Calculated properties

formula  space group  system  method  remark  speed of sound (shear waves, polycrystal) [km/s]  Debye temperature derived from elastic moduli [K]  lab value
InGa₂Al₃P₆  R3  -  r2SCAN  -  3.809  455.5  -
Sc3IrZn2  I4/mmm  I4/mmm order with 67% unlike pairs  PET-OMat-S (machine-learned potential)  -  2.494  316.5  -
Mn₂CoPt₂Ni  P4mm  -  PBEsol  not the ground state  2.466  349.5  -
Ag2MgSnSe2Te2  C2  -  r2SCAN  -  1.569  168.8  -
EuCu₄P₃  P4/mmm  -  r2SCAN  -  2.879  387.8  -
cubic gallium(III) antimonide  -  -  PET-MAD-S 1.6 (machine-learned potential)  -  2.278  245.4  transverse speed of sound = 2.52 km/s, Debye temperature = 266 K (zincblende, 300 K)
KCdFBrCl  Cm  -  PET-MAD-S 1.6 (machine-learned potential)  -  1.343  151.8  -
Fe₆BGe₂  P6̄2m  -  r2SCAN  -  3.258  481.5  -
ScTa₅  Cmmm  P = 1 GPa  PBEsol  -  1.828  233.6  -
AgMnTiS₄  Imma  -  PBEsol  -  2.217  282.6  -
GaAl4P2As3  R3m  -  PBEsol  -  3.479  412.1  -
Y2MnNi4Sb3  P-4m2  -  PBEsol  -  2.049  264.4  -
ScIn₃S₆  R3̄  -  PET-MAD-S 1.6 (machine-learned potential)  -  2.556  305.1  -
Zr₂WTi₂C₅  R3m  R3m ordering, 12% unlike pairs  PET-MAD-S 1.6 (machine-learned potential)  -  4.657  682.9  -
EuCo₄P₃  P4/mmm  keeping the EuCu₄P₃ lattice  r2SCAN  -  2.830  372.8  -
Mg₆ZnAl  Cmmm  Cmmm ordered phase  MACE-MPA-0 (machine-learned potential)  -  2.936  355.6  -
Zn₅STe₄  Imm2  -  PBEsol  -  2.144  240.6  -
MnPtAl  P63/mmc  -  BEEF-vdW  -  2.102  283.8  -
Mg5STe4  Imm2  -  PBEsol  -  1.886  201.4  -
AsInO3  Pnma  -  PBEsol  -  2.966  425.3  -
HfGe  Immm  -  PBEsol  -  2.234  280.3  -
Na2In2S3Te  C2  -  PBEsol  -  1.460  160.5  -
CoCuAl  P3m1  -  PBEsol  -  3.071  443.3  -
CdSr₂O₃  C2/m  -  MACE-MPA-0 (machine-learned potential)  -  2.796  367.5  -
Cu₂ZnGeTe₄  Aem2  -  MACE-MPA-0 (machine-learned potential)  -  1.748  191.2  -
TaCu  Cmme  on the lattice of TaAu  r2SCAN  -  1.199  154.0  -
Mg₂SbN₃  C2/c  -  PBEsol  -  3.780  537.4  -
sphalerite-type cadmium(II) selenide  -  -  rev-vdW-DF2  -  1.587  173.2  CdSe (P63mc): transverse speed of sound = 1.59 km/s, Debye temperature = 180 K
MgHg₂S₃  Cc  -  r2SCAN  -  1.692  194.7  -
Mn₆AlGe  P6̄m2  -  r2SCAN  not the ground state  3.275  439.6  -
Fe₆IrSi  R3̄m  keeping the Fe₆IrGa lattice  r2SCAN  -  2.481  357.2  -
BaMgAu2Zn  C2  -  PET-OMat-S (machine-learned potential)  -  1.288  148.2  -